Calculated properties

With rev-vdW-DF2, we obtain for the band of the O-H stretch of OH bonded to Hf (the 2nd highest in wavenumber of 3 such; one mode per cell) at the reacting site before the step Hf-O-H* + Hf(NMe2)4 → Hf-O-Hf(NMe2)3* + HNMe2 (earlier: HfCl4 binds at O-H and loses Cl as HCl, then H2O replaces the grafted group's Cl with OH, releasing HCl (three times)) on α-cristobalite SiO2(101) with 4.9 single silanols per nm² (1.6 nm² cell) an average interatomic distance in the bonds that stretch of 0.969 angstrom.